DFT results

Zn₂IrSr in P6₃/mmc, Au_Zn defect, 1 in 16 by r2SCAN+SOC -> density of states within about 0.4 eV of the Fermi energy 0.507 states/eV per atom
MgSc₃O in Pm-3m by r2SCAN+D3(BJ) -> density of states within about 0.4 eV of the Fermi energy 0.593 states/eV per atom
Ag₂Rh₄Sc₂B in I4/mmm by HISS -> density of states within about 0.4 eV of the Fermi energy 0.197 states/eV per atom, modulus of rigidity (Hill average) 64.49 GPa, E_VRH 171.6 GPa, elastic stiffness c11 273.7 GPa, elastic stiffness c12 74.34 GPa, elastic stiffness c13 146.2 GPa
Co₄RuNb in F-43m by PBEsol -> density of states within about 0.4 eV of the Fermi energy 1.327 states/eV per atom, degree of spin polarisation around EF -37.56 %, maximum local spin moment 1.406 Bohr magnetons
Sn₂Ir₃Sc₂ in R3m by PBEsol -> density of states within about 0.4 eV of the Fermi energy 0.413 states/eV per atom
Sn₄AsSeS₂ in P2/m, Br_S defect (site 1 of 2), 1 in 8 by rev-vdW-DF2 -> density of states within about 0.4 eV of the Fermi energy 0.323 states/eV per atom
eta-Mn₃N₂ in I4/mmm, manganese-site vanadium (5-fold site), 6.67% V by PBEsol (remark: not the ground state; doubtful) -> density of states within about 0.4 eV of the Fermi energy 0.792 states/eV per atom, degree of spin polarisation around EF -11.90 %, M_tot per cell 29.15 Bohr magnetons, maximum local spin moment 2.403 Bohr magnetons
Ti4RhCo in P4/mmm by PBEsol+SOC -> density of states within about 0.4 eV of the Fermi energy 0.834 states/eV per atom, largest magnitude of the atomic orbital moment μL 0.003 Bohr magnetons
Rh₃Ir₅ in P4/mmm by revTPSS -> density of states within about 0.4 eV of the Fermi energy 1.103 states/eV per atom
Ni₄CuPt₂Rh in I4/mmm by r2SCAN -> density of states within about 0.4 eV of the Fermi energy 1.074 states/eV per atom, degree of spin polarisation around EF -49.37 %, maximum local spin moment 0.843 Bohr magnetons, formation energy referenced to the I4/mmm phases of RhPt₂Cu₅ and RhPt₂Ni₅ 6.958 meV atom⁻¹
ZnPdSr₆ in P-31c, Ni_Pd defect, 1 in 4 by PBEsol -> density of states within about 0.4 eV of the Fermi energy 0.921 states/eV per atom
ScMgSe₂ in P-3m1, Cl_Se defect (next to 3 Mg and 3 Sc), 1 in 18 by PBEsol -> density of states within about 0.4 eV of the Fermi energy 0.403 states/eV per atom
PtLaMg in P4/nmm by SCAN -> density of states within about 0.4 eV of the Fermi energy 0.644 states/eV per atom
Mg2ScTi3S8 in R-3m, neutral Sc-on-Ti antisite, 28-atom cell by HSE03 -> density of states within about 0.4 eV of the Fermi energy 0.418 states/eV per atom
Ti5N2 in P-1 by LDA -> density of states within about 0.4 eV of the Fermi energy 0.733 states/eV per atom
Rh₇Ru in Fm-3m, neutral Ru_Rh defect (next to 12 Rh), 32-atom cell by vdW-DF3-opt1 -> density of states within about 0.4 eV of the Fermi energy 1.293 states/eV per atom
In₆ZnBa in P4/mmm, neutral Baᵢ defect, 32-atom cell by r2SCAN -> density of states within about 0.4 eV of the Fermi energy 0.314 states/eV per atom
ordered Mg₀.₅Zn₀.₅Zr₂ in P4/mmm, Sc_Zr defect (next to 4 Mg and 8 Zr), 1 in 16 by OFR2 -> density of states within about 0.4 eV of the Fermi energy 0.892 states/eV per atom
MoW₃NbC₅ in P3m1, neutral V_C defect (site 2 of 5), 40-atom cell by HSE06 -> density of states within about 0.4 eV of the Fermi energy 0.201 states/eV per atom
Cr7NiMo8B8 in Cm by PBEsol -> density of states within about 0.4 eV of the Fermi energy 0.722 states/eV per atom, formation energy referenced to the P4/nbm phases of CrMoB and NiMoB 7.674 meV atom⁻¹
USb in Fm-3m by r2SCAN -> density of states within about 0.4 eV of the Fermi energy 1.108 states/eV per atom, degree of spin polarisation around EF 84.72 %, maximum local spin moment 2.691 Bohr magnetons [expt.: ordered moment = 2.73 μB (for U)]
Zr₂Y₂N₃ in P-1, neutral V_N defect (next to 3 Y and 3 Zr), 35-atom cell by r2SCAN -> density of states within about 0.4 eV of the Fermi energy 0.427 states/eV per atom
Fe9PtNi2 in P4/mmm, Ag substituting for Fe (next to 8 Fe), 1 in 18 by SOGGA -> density of states within about 0.4 eV of the Fermi energy 1.231 states/eV per atom, degree of spin polarisation around EF -28.16 %, maximum local spin moment 2.599 Bohr magnetons
GaPtSr in P6₃/mmc, Cd_Ga defect, 1 in 8 by r2SCAN+SOC -> density of states within about 0.4 eV of the Fermi energy 0.527 states/eV per atom
Ag₂Au₄Pd₅ in P-1, Cu_Ag defect, 1 in 6 by LDA -> density of states within about 0.4 eV of the Fermi energy 0.684 states/eV per atom
OsSnBaO₆ in C2 by vdW-DF2 -> density of states within about 0.4 eV of the Fermi energy 0.699 states/eV per atom
In₂AuLa₃Mg₃ in P31m, Al_In defect, 1 in 12 by r2SCAN -> density of states within about 0.4 eV of the Fermi energy 0.800 states/eV per atom
CuNiRu in P3m1, neutral Ni_Cu defect, 27-atom cell by LDA -> density of states within about 0.4 eV of the Fermi energy 1.260 states/eV per atom
B2 GaCo in Pm-3m, As_Co defect, 1 in 16 by MS-PBEl -> density of states within about 0.4 eV of the Fermi energy 0.402 states/eV per atom, degree of spin polarisation around EF 11.94 %, M_tot per cell 10.18 Bohr magnetons, maximum local spin moment 0.978 Bohr magnetons
Al₃Ga₄InLa₂ in P-4m2, Zn_Ga defect (site 1 of 3), 1 in 12 by r2SCAN -> density of states within about 0.4 eV of the Fermi energy 0.389 states/eV per atom
Mo₃WTa₂N₄ in P4mm, C_N defect (site 2 of 4), 1 in 16 by HSE06 -> density of states within about 0.4 eV of the Fermi energy 0.221 states/eV per atom
Ti4SnN2O in P-6m2, neutral N interstitial, 32-atom cell by r2SCAN+SOC -> density of states within about 0.4 eV of the Fermi energy 0.464 states/eV per atom